Calculated properties

Q: What does LAK on r2SCAN geometries give for an O atom (bonded to 3 In; 3.83 Å from the defect) at two interstitial H from a split H2 (charge 0; as one H on metal and a hydroxyl; the metals nearest to either H are In at 1.9 Å, In at 2.1 Å, In at 2.6 Å, In at 2.6 Å and In at 3.1 Å) in amorphous In2O3 (remark: such values missed their lab check; a learned potential made the glass; includes a lasting rearrangement of the glass)?
A: The ¹⁷O quadrupolar coupling constant C_Q is 2.54 MHz.

Q: What does HSE06 give for Hg on Si's site in zinc-blende SiGe in F-43m (an ordered alloy, charge -1, spin 1/2, about Cs symmetry, nucleus: Ge with 3 Si at 2.37 to 2.38 Å and 1 Hg at 2.63 Å, with the most spin) (remark: sensitive to the k-mesh; the isotropic part lacks core polarization)?
A: The germanium-73 hyperfine tensor eigenvalue closest to zero is -28.6 MHz, the germanium-73 hyperfine tensor eigenvalue with the middle absolute value is -28.7 MHz and the principal component of A(⁷³Ge) with the largest absolute value is -78.6 MHz.

Q: What does optB88-vdW//rev-vdW-DF2 give for the reaction Mo(N(CH3)2)4* → Mo(CH3NCH2)(N(CH3)2)3* + H* on Si-terminated tetragonal MoSi2(112) precovered with 6.1 Cl per nm² (1.65 nm² cell) (remark: the same calculation in rev-vdW-DF2 missed its lab check on clean surfaces' barriers; the surface itself rearranges; the layer rearranges into a higher form than its reference, and a lower one may exist; the search may have missed a lower arrangement of the layer; may include a further rebuilding of the surface; it binds differently on the clean surface)?
A: The ΔΔE_TS (covered − clean, each vs. gas phase) is 1.23 eV.

Task: estimate the r2SCAN on HSE06 geometries result for an interstitial Ru atom (Ru_i) in 4H-SiC (4H phase, +1 charge state, spin-1/2 state, near-Cs symmetry).
Answer: N↑ − N↓ summed over all C atoms 0.18 electrons, N↑ − N↓ summed over all Ru atoms 0.51 electrons and N↑ − N↓ summed over all Si atoms 0.31 electrons

Q: What does HSE06 ΔSCF on r2SCAN geometries give for an In atom (with a share of the trapped electrons; neighbours O at 2.12, 2.16, 2.18 and 2.44 Å; nearest metal Ga at 2.70 Å; 1.44 Å from the defect) at an O vacancy with one H 2.9 Å away (charge -1; as H on metal; the missing O was bonded to 2 In, 1 Ga and 1 Zn; the metals nearest to the vacant site are In at 1.4 Å, Ga at 1.7 Å, In at 2.5 Å, Zn at 2.5 Å and In at 3.6 Å) in amorphous In-Ga-Zn-O (In:Ga:Zn = 3:1:1) (remark: not checked against measurements; a learned potential made the glass; metals trap two of the electrons, and in HSE06 such forms are almost never as stable as charge +1; without the cell's charged background, about 0.2 eV higher per unit of positive charge)?
A: The XPS chemical shift ΔE_b of the In 3d level relative to its mean in the defect-free film is -0.25 eV.

Task: estimate the PBEsol ΔSCF on HSE06 geometries result for an O atom (bonded to 1 Ga at 1.82 Å and 2 Zn at 1.84 to 1.93 Å; 4.4 Å from the defect's centre; 1.3 Å into the amorphous InGa3Zn2O8 from the interface) at an O vacancy with added N (charge -1; 1.0 Å into the amorphous HfO2 from the interface) in a stack of a-HfO2 on a-InGa3Zn2O8 (remark: atoms' shifts narrowly missed their lab check; one small model of the interface).
Answer: O 1s core-level shift relative to the same atom in the defect-free structure -0.11 eV, O 1s core-level shift in the initial-state approximation, with respect to the same atom in the absence of the defect -0.12 eV and final-state (screening) contribution to the O 1s binding energy shift relative to the same atom in the defect-free structure 0.01 eV

Q: What does detailed balance with unit sticking on rev-vdW-DF2 give for Al(CH3)3_ads on rhodium (100) (remark: this method missed its lab check on binding energies)?
A: The log10 k_des (s⁻¹) at 200 °C is -5.1, the log10 k_des (s⁻¹) at 300 °C is -0.9 and the log10 k_des (s⁻¹) at 400 °C is 2.0.

Task: estimate the LAK with a full core hole on r2SCAN geometries result for an O atom (neighbours Ga at 1.84 Å (which has 4 O), Ga at 1.97 Å (5 O), In at 2.15 Å (6 O)) in a-InGaZnO4 model prepared by cooling at 3 K/ps (quenched sample no. 8, free of defects, convolved with a 1 eV broadening function, energies calibrated on the observed peak of ZnO) (remark: not checked against measurements; a learned potential made the glass).
Answer: X-ray absorption cross-section σ at O K-edge peak 1 of 4 0.95 Mb, σ_abs at O K-edge peak 2 of 4 0.78 Mb, O K-edge absorption cross section at the 3rd of 4 peaks 0.75 Mb and O K-edge NEXAFS peak height (absolute cross section, 4th of 4 peaks) 0.44 Mb

Task: estimate the PBEsol ΔSCF on HSE06 geometries result for a Si atom (bonded to 3 Si at 2.34 to 2.40 Å and 1 Al at 2.38 Å; bonded to the added Al; 1.7 Å into the Si from the Si/SiO2 interface at the channel's upper face) at a Si dangling bond (backed by two Si and one O) with Al in place of the Si (charge 0; 0.7 Å into the Si from the Si/SiO2 interface at the channel's upper face) in a stack of HfO2/SiO2 bilayer on (001) silicon (remark: atoms' shifts narrowly missed their lab check; one small model of the interface; the frozen core made Si's shifts 12% too large in test molecules).
Answer: Si 2p binding energy minus its mean over interior atoms of the silicon without the defect -0.36 eV, initial-state Si 2p CLS vs. the mean line of the defect-free Si interior -0.43 eV and Si 2p XPS shift, screening part (ref. average peak position inside defect-free silicon) 0.07 eV

Task: estimate the RPBE//rev-vdW-DF2 result for the reaction Ni(CH2CHCH2)(Cp)* → Ni(CH2CHCH)(Cp)* + H* on Al-terminated Ni2Al3(10-11) (remark: the barrier may be too low, as DFT didn't follow the whole path).
Answer: E_a from the adsorbed reactant 0.62 eV and energy of the activated complex relative to the reactant in the gas phase 0.24 eV

Task: estimate the HSE06 on r2SCAN+rVV10 geometries result for Mg-doped antipolar orthorhombic Pbca Hf0.5Zr0.5O2 with 6.25% Mg on the cation sites and 3.12% charge-compensating O vacancies on the O sites (polar-phase (001) in-plane lattice, ε_∥ = -2%, this phase in its lowest-energy epitaxial orientation, single quasirandom Hf15Zr15Mg2O62 supercell) (remark: not checked against measurements).
Answer: HOMO offset relative to the polar Pca2_1 film, with levels aligned at the anions -0.08 eV and ΔE_C relative to the polar Pca21 film (aligned at the anions) -0.21 eV

Q: What does PBE0-D3(BJ)//ωB97X-D3(BJ) give for the gas-phase dissociative electron attachment e⁻ + NbCl5(NCMe) → NbCl4(NCMe)⁻ (rearranged) + Cl (NCMe: acetonitrile) (remark: not checked against measurements; a ground state's spin is unsure)?
A: The thermodynamic energy threshold E_thr at 0 K is 0.34 eV.

Task: estimate the r2SCAN on HSE06 geometries result for a Ta–Y defect pair (TaHf–YHf) in ordered Hf0.5Zr0.5O2 in Pc (polar orthorhombic phase, Hf and Zr in alternate (001) planes, charge +1, spin 1/2, about C1 symmetry, nucleus: Y with 7 O at 2.15 to 2.42 Å, part of the defect, 4.64 Å from the atom with the most spin) (remark: a lower, rearranged state exists; the isotropic part lacks core polarization).
Answer: ⁸⁹Y isotropic hyperfine coupling constant -2.54 MHz and A_dip(⁸⁹Y) (A∥ = A_iso + 2A_dip) -1.74 MHz

Q: What does r²SCAN give for O_C + H near the 4H-SiC/SiO2 interface (polar faces) (4.2 Å inside 4H-SiC from interface 1, SiO2/4H-SiC on the (0001) Si face) (remark: one site in one model; one charge is only metastable; the same calculation in HSE06 missed its lab check)?
A: The defect level (+3/+1) above E_V of 4H-SiC is -0.19 eV and the defect level (+2/+1) above E_V of 4H-SiC is -1.32 eV.

Q: What does r²SCAN give for one impact of a neutral 25 eV Ar atom on clean Si(100)-p(2×2) with buckled dimers (incident at 30° from the normal, on a line that passes 0.69 Å from Si at the top and 1.27 Å from Si 1.4 Å below the top, slab at 0 K) (remark: not checked against measurements; not converged with the k-mesh; one trajectory, not a mean)?
A: The ΔE from the pre-impact slab and free projectile to the relaxed slab and everything that left it, at rest is 3.10 eV.

Q: What does rev-vdW-DF2 give for an ordered monolayer of the amine C10H6F17N (R-NH2 → RNH2*, R = 1H,1H,2H,2H-perfluorodecyl) on bare WC(0001), ending in W (molecules packed at 3.42 per nm², 1 to a cell) (remark: this kind of calculation missed its lab check; such changes were mostly too negative)?
A: The work function change upon coating is -1.34 eV.